Simulation summary

C₂₀H₂₀S₂ (P1̄), at 1 GPa by rVV10 -> calculated smallest direct gap 2.462 eV
Ge1 Hf3 Si2 Ti3 (P6̄2m) by PBEsol -> elastic constant C33 207.8 GPa, elastic constant C44 113.9 GPa, Poisson's ratio (Hill average) 0.247, longitudinal speed of sound in a polycrystal 5.580 km/s, transverse speed of sound in a polycrystal 3.236 km/s, elastic Debye temperature 416.4 K
Al3 As2 In1 N2 (Cmm2) by PBEsol -> volume 16.8 Å³/atom
S8 W3 Zr1 (P6̄m2) by BEEF-vdW -> formation energy -0.92 eV/atom